Calculated properties

With DFT (r2SCAN), we obtain for an In atom (bonded to 5 O at 1.99 to 2.35 Å) in amorphous InGaZnO4 of low density (5.24 g/cm³) (defect-free, quenched sample 4) (remark: such values missed their lab check, which had only other elements; a learned potential made the glass; the sign means little, as η is near 1) a ¹¹⁵In C_Q of -220 MHz and an electric field gradient asymmetry parameter of 0.98.